r²SCAN gives La8Au2Si [C2/m] a bulk modulus K of 36 GPa.

r2SCAN+rVV10 gives ordered In₀.₅Ga₀.₅As₀.₅P₀.₅ [R3m] a bulk modulus K of 70 GPa.

r²SCAN predicts that CuNbPt₂ [Pmmn] has a bulk modulus K of 242 GPa.

r2SCAN+rVV10 predicts that PtTe2 [Cmcm] has a bulk modulus K of 68 GPa.